r2SCAN ΔSCF on r2SCAN+rVV10 geometries run on uncovered (0001) face of ruthenium, surface Ru atom (bonded to 9 Ru, and to O and Ru of the adsorbate; 0.1 Å above the adsorbate-free surface's top heavy atom) beside the adsorbed product of the step RuO4 → RuO3* + O*, adsorption density 0.99 nm⁻² (remark: its lab check passed, but had no case like this; the product may have lower forms) finished: BE(Ru 3d5/2) relative to the Fermi edge with single-line experimental calibration = 280.15 eV, Ru 3d5/2 BE shift from the substrate signal = 0.16 eV, Ru 3d5/2 initial-state shift vs. the substrate line = 0.17 eV, final-state term of ΔE_B(Ru 3d5/2) relative to the substrate peak = -0.01 eV